## gas-phase dissociation Ta(vinyl)F4 → Ta(vinyl)F3 + F
CCSD(T)//ωB97X-D3(BJ) results
remark: not checked against measurements
bond dissociation energy at 0 K: 6.12 eV